PBE0-D3(BJ) gives the gas-phase reaction Mg(OiPr)2 → MgH(OiPr) + Me2CO (remark: not checked against measurements) a reaction enthalpy at 298 K of 154.9 kJ/mol and a ΔS_rxn at 298 K and 1 bar of 167 J/(mol K). HSE06 ΔSCF on r²SCAN geometries gives a Zn atom (neighbours O at 1.87, 2.10, 2.21 and 2.30 Å; H at 1.67 Å; nearest metal Zn at 2.62 Å; 1.67 Å from the defect) at interstitial H (charge -1; as H on metal; nearest metals Zn at 1.7 Å, Zn at 1.7 Å, Zn at 2.4 Å, Zn at 2.5 Å and Zn at 3.0 Å) in a-InGaZnO4 cooled at a rate of 270 × 10¹² K/s (remark: not checked against measurements; a learned potential made the glass; usually not the lowest form at this charge; without the cell's charged background, about 0.2 eV higher per unit of positive charge) a Zn 2p BE shift vs. mean Zn BE of the defect-free film of -0.22 eV. r²SCAN+rVV10 predicts that the ligand transfer O* + Hhfac → O-H* + hfac*, which hands hfac to a top Ga atom (originally bonded to 3 O) on bare β-Ga2O3(010) (1.37 nm² cell) (remark: the surface is metastable, as it has a lower form) has a d_O-Ga (new bond, product) of 1.89 angstrom and a d_H-O (new bond, product) of 0.97 angstrom. transition-state theory with Eckart tunneling on ωB97M-V//ωB97X-D3(BJ) predicts that the gas-phase reaction HfCpCl3 + cyclo[OSiH2OSiH2] → Hf(OSiH2OSiH2Cl)CpCl2 (second reactant: a molecular model of a siloxane ring of two Si; surface modeled: silica) (remark: not checked against measurements; overstated, as the saddle lies below the reactants) has a log10 of the per-collision reaction probability at 100 °C in the high-pressure limit of -1.0, a log10 of the per-collision reaction probability at 200 °C in the high-pressure limit of -2.1, a log10 of the per-collision reaction probability at 300 °C in the high-pressure limit of -2.8 and a log10 of the per-collision reaction probability at 400 °C in the high-pressure limit of -3.3. r2SCAN meta-GGA gives an O atom (bonded to 3 In and 1 Zn; 3.39 Å from the defect) at an O vacancy (charge 0; the missing O was bonded to 3 In and 1 Zn; nearest metals In at 1.7 Å, In at 1.8 Å, In at 2.7 Å, Zn at 2.7 Å and In at 3.6 Å) in amorphous indium gallium zinc oxide with an atomic ratio of In:Ga:Zn = 5:1:3 (remark: not checked against measurements; a learned potential made the glass; with the core hole its sign may differ) an initial-state O 1s core-level binding energy shift relative to the O average in the defect-free film of 0.28 eV and a defect-induced initial-state shift in the O 1s binding energy of the same atom of 0.03 eV. r²SCAN ΔSCF predicts that an Al atom (bonded to 3 O at 1.75 to 1.80 Å and 2 Pt at 2.55 to 2.73 Å; 2.2 Å into the amorphous Al2O3 from the electrode's outer plane) in a stack of amorphous Al2O3 between Pt(111) electrodes (remark: atoms' shifts narrowly missed their lab check; one small model of the interface; the shift's zero is unsure by a few tenths of an eV; the frozen core made Al's shifts 12% off in test molecules) has an Al 2p binding energy shift relative to the average in amorphous Al2O3 at 3 to 5.5 Å from the metal of -0.67 eV. r²SCAN+rVV10 predicts that Rh_2/ML-MoTe2 (ML = monolayer) (lowest heaped or upright form) (remark: an atom lies within the surface) has a smallest Rh-Rh separation within the cluster of 2.59 angstrom, a nearest-neighbor distance to a surface Mo atom of 2.44 angstrom, a Bader charge transfer from the cluster to the support (positive when the cluster loses electrons) of -0.73 e, a Σm_Hirshfeld over the cluster atoms (spin only) of 0.0 Bohr magnetons and an E_adh (vs. isolated cluster at its as-adsorbed geometry, positive if bound) of 5.56 eV. ωB97M-V//ωB97X-D3(BJ) predicts that Ni–OAc bond cleavage in gas-phase Ni(OAc) (remark: not checked against measurements) has a ΔE_diss(0 K) of 4.13 eV. PBE0-D3(BJ) gives the gas-phase reaction GaMe2(OEt) → GaMe2 + OEt a d_reactant(Ga-O), leaving ligand of 1.793 angstrom, a total WMBO to the leaving ligand of 0.85, a reciprocal of the compliance constant of the bond that breaks of 340 N/m, a total Bader charge of the departing ligand in the reactant complex of -0.67 e and an electronic dissociation energy to unrelaxed fragments of 406 kJ/mol. transition-state theory with Eckart tunneling on ωB97M-V//ωB97X-D3(BJ) gives the gas-phase reaction Al(CH3)3 + Si(OH)(OSiH3)3 → Al(OSi(OSiH3)3)(CH3)2 + CH4 (second reactant: a molecular model of a lone silanol; surface modeled: silica) (remark: not checked against measurements; overstated, as the saddle lies below the reactants) a log₁₀[k∞(100 °C)/(cm³ molec⁻¹ s⁻¹)] of -12.9, a log₁₀[k∞(200 °C)/(cm³ molec⁻¹ s⁻¹)] of -13.6, a log₁₀[k∞(300 °C)/(cm³ molec⁻¹ s⁻¹)] of -14.1 and a log₁₀[k∞(400 °C)/(cm³ molec⁻¹ s⁻¹)] of -14.3. PBE0-D3(BJ) predicts that the gas-phase reaction SiH2I2 → SiI2 + H2 has an imaginary frequency of the transition state (absolute value) of 1336 cm⁻¹, a shortest Si-H distance in the transition state (breaking bond) of 1.513 Å, a longest Si-H distance in the transition state (breaking bond) of 1.658 Å and an interatomic distance of the forming hydrogen-hydrogen bond in the transition structure of 1.203 angstrom. B2GP-PLYP-D3(BJ)//ωB97X-D3(BJ) predicts that gaseous MnI(CO)4⁺ (sextet, cation of: tetracarbonyliodomanganese) (remark: a ground state's spin is unsure) has an E_elec(S = 3/2) − E_elec(S = 5/2) of 0.46 eV. r²SCAN ΔSCF on r²SCAN+rVV10 geometries predicts that a C atom (in CHO2; bonded to H and 2 O) of reacted HCOOH (split into CHO2 (on Zr) and H (on O)) on hydroxylated m-ZrO2(-111) slab with 4.5 bridge-bonded OH per nm² of surface (coverage 0.75 per nm²) (remark: not checked against measurements; other products may be lower) has an initial-state part of the C 1s shift (relative to C bonded to H and 2 O in gaseous HCOOH) of 0.12 eV. r2SCAN meta-GGA gives ZrO2, tetragonal, S.G. P42/nmc, cation sites 3.12% Zn and 3.12% W (stress-free, one quasi-random Zr30ZnWO64 cell) (remark: not checked against measurements) a mean high-frequency relative permittivity of 5.06. r²SCAN+rVV10 predicts that an F atom (bonded to Si; one of 2 alike) of intact adsorbed SiF2 on bare CoSi2(111), ending in a Si-Co-Si trilayer (coverage 0.91 per nm²) has a bonded F–Si distance of 1.59 angstrom and a height along the surface normal, measured from the adsorbate-free slab's topmost heavy atom of 2.6 angstrom. HSE06 (partly with r²SCAN force constants) + T-matrix and Boltzmann transport predicts that Sn on Si's site in 4H-SiC (space group P63mc) (4H polytype, hexagonal (h) Si site, neutral, 1e20 defects/cm³, 300 K, relaxation-time approximation) (remark: the same calculation in r2SCAN missed its lab check; from a small supercell, whose images affect the defect strongly) has a cut-off frequency below which phonon modes account for 50% of the lattice heat conduction of 2.6 THz and a phonon MFP at 50% thermal conductivity accumulation of 1000 nm. scalar-relativistic PBE0 gives an isolated pair of neutral Li and Ni atoms (lowest electronic state found, head-on collision, by centre-of-mass energy) (remark: not checked against measurements) a r_min(E = 1 eV) of 1.462 angstrom, a r_min(E = 3 eV) of 1.310 angstrom, a r_min(E = 10 eV) of 1.033 angstrom, a r_min(E = 30 eV) of 0.822 angstrom, a r_min(E = 100 eV) of 0.605 angstrom and a r_min(E = 300 eV) of 0.4172 angstrom. optB88-vdW//r²SCAN+rVV10 gives the reaction Si3H8 → SiH(SiH3)2* + H* (opening one of the surface's Si-O bonds) on amorphous SiO2 dried to 1.4 free OH per nm², with strained Si atoms exposed (1.45 nm² cell) (remark: r2SCAN+rVV10 missed its lab check on barriers; one patch of a glass that a learned potential made; the slab has a lower form) a surface reaction barrier starting from the adsorbed state of 0.54 eV and a ΔE‡ relative to the separated reactants of -0.24 eV. PBE0-D3(BJ)/SMD//B3LYP-D4 with no outer waters predicts that the aqueous conversion of [NbOF(OH)3(H2O)]⁻ (distorted octahedral, singlet) to [NbOF(OH)3]⁻ (trigonal bipyramidal, singlet) (balanced by liquid water) (remark: not checked against measurements) has a standard free energy change ΔG° at 25 °C of -4.2 kJ/mol. HSE06 hybrid DFT gives As on O's site in alpha-SnO (space group P4/nmm) (remark: a further charge may be stable; this method missed its lab check) a highest stable charge q of 0.00 e and a lowest charge state that is stable of -1 e. transition-state theory on r²SCAN+rVV10 predicts that the reaction [C2H5S]* + Ru(tmm)(CO)3 → [C2H5S]Ru(tmm)(CO)2* + CO (Ru(tmm)(CO)3 = tricarbonyl(trimethylenemethane)ruthenium) at a full inhibitor layer of ethanethiol (bound by EtSH → C2H5S* + ½ H2; 6.1 per nm²) on clean (111) surface of copper (1.48 nm² cell, gas at 10 Pa) (remark: not checked against measurements; an upper limit; from a constrained structure, not a true saddle; other bonds change too; the true top may be higher; with estimated vibrations) has an Arrhenius activation energy of the surface reaction starting from the adsorbed state at 250 °C of 2.48 eV, a log10 of the first-order pre-exponential factor for reaction of the adsorbed species in s⁻¹ at 250 °C of 13.6, a lg(k/s⁻¹) for the reaction starting from the adsorbed state, 250 °C of -10.3 and a log10 of the reaction probability per impingement at T = 250 °C of -25.7. HSE06-D3//r²SCAN+rVV10 predicts that HCl on NH2/H-terminated Si(100)-(2×1), one of each per dimer, with the NH2 groups all on one side of the dimer row (coverage 0.85 per nm², intact) (remark: not checked against measurements; at best metastable, as a reacted form is lower in r2SCAN+rVV10) has an adsorption energy, defined as E(adsorbate/surface) − E(surface) − E(free adsorbate) of -0.28 eV. harmonic transition-state theory on optB88-vdW//rev-vdW-DF2 gives the splitting of surface-bound NO into adsorbed nitrogen and oxygen atoms on Ir(111) (remark: the same calculation in rev-vdW-DF2 missed its lab check on barriers) a log10 of the forward rate constant in s⁻¹ at 200 °C of 0.8, a log10 of the forward rate constant in s⁻¹ at 300 °C of 2.9, a log10 of the forward rate constant in s⁻¹ at 400 °C of 4.4 and a log10 kb (s⁻¹ per site, unit coverages) at 300 °C of -5.9. ωB97M-V/SMD//B3LYP-D4 predicts that the intermediate in the aqueous cleavage of the Ge-F bond of [GeF5-F]²⁻ by acid hydrolysis with H3O⁺ (3 further explicit waters, etchant at 1 mol/L, dissociative path; at this point: with the bond broken and nothing in its place) has an IAO-derived charge of the germanium center of 1.98 e and an IAO charge q(F) of the leaving atom of -0.59 e. r²SCAN + harmonic transition-state theory gives N diffusing interstitially in rhodium silicide (space group No. 62) (in the fastest direction, along [010], under 1 bar each of NH3 and H2, as if the solution stayed dilute and no compound formed) (remark: not checked against measurements) a log10 P (permeability in atoms/m/s, T = 100 °C) of -25.6, a log10 P (permeability in atoms/m/s, T = 400 °C) of -3.8 and a log10 P (permeability in atoms/m/s, T = 800 °C) of 6.5. r²SCAN+rVV10 gives rs-GaN with 16.7 cation% Zn and 8.33 cation% Nb (stress-free, one quasi-random Ga36Zn8Nb4N48 cell) (remark: this method missed its lab check) a ΔE vs. wurtzite (B4) of 685.5 meV per formula unit. scalar-relativistic MP2 predicts that a pair of neutral Ir atoms in vacuum (lowest electronic state found, head-on collision, by centre-of-mass energy) (remark: not checked against measurements; lacks spin-orbit coupling, which matters here; far from CCSD(T), as second order isn't enough) has a r_min(E = 1 eV) of 1.727 angstrom, a r_min(E = 3 eV) of 1.686 angstrom and a r_min(E = 10 eV) of 1.587 angstrom. TASK gives an H interstitial near where Al2O3 meets the (0001) face of GaN (5.1 Å into the GaN from interface 2, the N face, (000-1), of GaN against Al2O3, bonded to 1 N at charge +1, bonded to 3 Ga at charge -1) (remark: one site in one model; one charge is only metastable; the same calculation in HSE06 missed its lab check) a defect transition level (+1/0) above EV of GaN of 3.53 eV. r²SCAN+rVV10 predicts that Gd-substituted wurtzite AlN (4.17% cation-site substitution) (stress-free, one quasi-random Al46Gd2N48 cell) (remark: this method missed its lab check) has a high-frequency dielectric constant perpendicular to the c axis of 4.37 and an electronic contribution-only relative permittivity ε∞,33, 3 ∥ c of 4.53. HSE06 hybrid DFT gives an O atom (bonded to 2 Al at 1.75 to 1.81 Å and 1 Zr at 2.11 Å; 2.2 Å from the defect's centre; 1.2 Å into the amorphous Al2O3 from the interface) at interstitial H (charge -1; 0.1 Å into the amorphous Al2O3 from the interface) in a stack of amorphous Al2O3 with an amorphous ZrO2 overlayer (remark: one small model of the interface) an O IAO charge (ground state) of -0.87 e. r²SCAN on HSE06 geometries predicts that a P substitutional on Al (PAl) in alpha-alumina (space group No. 167) (charge -1, spin 1/2, about C3 symmetry, nucleus: Al with 6 O at 1.84 to 1.98 Å, 3.19 Å from the atom with the most spin, mean of 3 alike) has an aluminum-27 nuclear quadrupole coupling eQV_zz/h of -3.81 MHz and a Voronoi spin population of the atom of 0.000 electrons. r²SCAN+rVV10 gives wurtzite AlN with La on 16.7% of the cation sites ((0001) film at +2% biaxial strain, one quasi-random Al40La8N48 cell, uniform polarization reversal through the layered hexagonal structure) (remark: not checked against measurements) an energy barrier to polarisation reversal, ΔEb of 350.7 meV per formula unit, a ΔE between final and initial polarization states, E_final − E_initial, with dopants kept on their original sites of 9.9 meV per formula unit and a spontaneous polarization Ps (half the switched charge along c) of 113.9 μC/cm2.